First-principles data

DFT-r2SCAN run on rocksalt MgO, magnesium-site lithium next to magnesium-site lithium finished: transition level above valence band (0/-1) = 0.19 eV, transition level above valence band (-1/-2) = 0.59 eV
DFT-r2SCAN run on HfSiO4 (No. 141), hafnium-site lanthanum next to oxygen-site fluorine finished: transition level above valence band (+1/0) = -0.12 eV
DFT-HSE06 run on zincblende InP (No. 216), indium vacancy next to phosphorus-site carbon (remark: C_P–v_In(+3) can rearrange into a lower defect; C_P–v_In(+1) can rearrange into a lower defect; C_P–v_In can rearrange into a lower defect) finished: transition level above valence band (+3/+1) = 0.15 eV, transition level below conduction band (+3/+1) = 1.20 eV
DFT-HSE06 run on YAl7N8 (No. 8), aluminum-site silicon, site 4b at 0.25 0.26 0.51 (remark: further charges may be stable) finished: transition level above valence band (+1/0) = 4.48 eV, transition level below conduction band (+1/0) = 0.05 eV